crystal & symmetry & theory & result \\
\hline
YAl3C3 & P63/mmc & a learned potential, harmonic, on a structure that the potential relaxed and DFT didn't & lowest zone-center optical phonon frequency (MLIP, imaginary shown as negative) 68 cm^-1; maximum phonon frequency at Γ from a machine-learned interatomic potential (no NAC) 842 cm^-1; lowest cell-doubling zone-boundary phonon frequency (MLIP, imaginary modes shown as negative) -86 cm^-1; wavenumber of the largest imaginary mode from a machine-learned force field (written as negative, 0 if absent) -86 cm^-1; highest phonon frequency from a machine-learned interatomic potential 842 cm^-1 \\
In4SnBi4 & I4/m & r2SCAN+rVV10 & density 9.09 g/cm^3; energy relative to competing phases 131 meV atom⁻¹; cohesive energy per atom 2.60 eV per atom; density of states at the Fermi energy 0.56 per eV per atom \\